Within r2SCAN+D3(BJ), orthorhombic CuGeO₃ (-0.5% uniaxial strain along [010]) (remark: not the ground state) is found to have a magnetic moment of 0.20 μB/atom.
Within GGA-PBEsol, ScGaN₂ [Cmmm, #65] is found to have a bulk modulus of 211 GPa.
Within HSE, L12 CrPd₃ [Pm3̄m, #221] is found to have a magnetic moment of 0.11 μB/atom.
TiVRu₂N₂ [Imm2, #44] was studied in PET-OMAD-S (machine-learned potential), where its volume equals 11.0 Å³/atom.